DFT results

Formula, Symmetry, System, Functional, Remark, Result
rhombohedral AlInO₃, R32, "N at the O position (next to 2 Al and 2 In), 1 in 24", DFT-HSE06, -, computed HOMO-LUMO gap 2.360 eV; total magnetization of the cell 1 μ_B; largest single-site spin moment (m_max) 0.615 μ_B
rhombohedral ordered SnSe₀.₅S₁.₅, R-3m, "As at the S position, 1 in 12", DFT-PBE, -, computed HOMO-LUMO gap 0.000 eV
YSc2N3, P2/m, "C substituting for N (site 4 of 4), 1 in 12", r2SCAN+rVV10, -, computed HOMO-LUMO gap 0.000 eV
trigonal ordered Ge₀.₆₂₅Sn₀.₃₇₅, P3m1, -, mBJ, -, computed HOMO-LUMO gap 0.000 eV
TaNbP2, Imm2, "Si substituting for P (site 3 of 6), 16.7% Si", DFT-r2SCAN, -, computed HOMO-LUMO gap 0.000 eV
trigonal BiSbTe₂, P3m1, -, HSE06@PBE, "doubtful: the step to a band edge, which was taken from another method's bands, may not hold here", computed HOMO-LUMO gap 0.115 eV
triclinic SnPb₅S₄Se₂, P1, "neutral Pb vacancy (site 4 of 5), 36-atom cell", DFT-PBEsol, -, computed HOMO-LUMO gap 0.000 eV
trigonal ordered SnS₁.₂₅Se₀.₇₅, P3m1, "neutral Sn-on-Se antisite defect (site 3 of 3), 36-atom cell", r2SCAN+rVV10, -, computed HOMO-LUMO gap 0.000 eV
rhombohedral LaKO₂, R-3m, "Ba at the La position, 1 in 7", PBE0, -, computed HOMO-LUMO gap 0.000 eV; total magnetization of the cell 1 μ_B; largest single-site spin moment (m_max) 0.127 μ_B
trigonal GeSi₂, P3m1, "neutral Si vacancy (site 3 of 8), 48-atom cell", vdW-DF-C09, -, computed HOMO-LUMO gap 0.000 eV
hexagonal ordered W₀.₅Mo₀.₅STe, P-6m2, "neutral S vacancy, 24-atom cell", HSEsol, "doubtful: the step to a band edge, which was taken from another method's bands, may not hold here", computed HOMO-LUMO gap 0.000 eV
trigonal ordered InTe₀.₅Se₀.₂₅S₀.₂₅, P3m1, "neutral S vacancy, 32-atom cell", DFT (LDA), -, computed HOMO-LUMO gap 0.093 eV
orthorhombic NbFeO₄, F222, "Mn at the Fe position, 1 in 8", DFT-PBE, -, computed HOMO-LUMO gap 0.168 eV
trigonal In₃TlN₄, P3m1, "Si at the N position (site 2 of 4), 25% Si", DFT-PBE, -, computed HOMO-LUMO gap 0.000 eV
trigonal ordered WSe₁.₂₅Te₀.₇₅, P3m1, "I at the Te position (site 2 of 3), 16.7% I", optB88-vdW, -, computed HOMO-LUMO gap 0.000 eV
Ga5As3Sb2, Cm, "neutral As vacancy (site 3 of 3), 30-atom cell", PBE+D3(BJ), -, computed HOMO-LUMO gap 0.000 eV